First-principles data

Within GGA-PBEsol, LaN2 [C2/c] is found to have a density of states within about 0.2 eV of the Fermi level of 0.502 states/eV per atom, a shear modulus (Hill average) of 46.58 GPa, a Young's modulus (Hill average) of 122.4 GPa, a Poisson's ratio (Hill average) of 0.314, a longitudinal speed of sound in a polycrystal of 5.137 km/s and a transverse speed of sound in a polycrystal of 2.673 km/s.
Within HSE, FeCo5Al6 [Cmmm] (remark: doubtful: it includes the strain energy of another functional's geometry) is found to have an energy of formation of -0.4 eV per atom.
Within PET-OMAD-S (machine-learned potential), Sr2Ca2Bi2S [Fmmm] is found to have a volume of 33 Å³ per atom.
Within PET-OMat-S (machine-learned potential), InGa4P3NSb [Cm] is found to have an energy of formation of -0.2 eV per atom.
Within vdW-DF2, the ScTi2N2(010) surface [Immm] (film thickness 10.3 Å) is found to have a work function of 3.5 eV.
Y substituting for Sr in SrCuO2 [Cmcm] (1 in 8) was studied in r²SCAN, where its substitution energy equals -1.6 eV.
Within GGA-PBEsol, Ti3MoCo2 [P4/mmm] is found to have a lowest optical phonon at the zone centre (negative if imaginary) of 99.08 cm⁻¹.
Within HSE, the V4N2PAs(11-20) surface [P-6m2] (film thickness 4.5 Å) (remark: doubtful: it includes the strain energy of another functional's geometry) is found to have a surface energy of 1.5 J/m².